Simulation summary

4-layer stack of H-MoTe2 in AbA BaB AbA BaB stacking, stacking written from the bottom layer up, anion sites capitalized by rev-vdW-DF2 (remark: not checked against measurements) → spacing between the facing atomic planes of layers 1 and 2 (from the bottom) 3.405 Å, spacing between the facing atomic planes of layers 2 and 3 (from the bottom) 3.410 Å, spacing between the facing atomic planes of layers 3 and 4 (from the bottom) 3.405 Å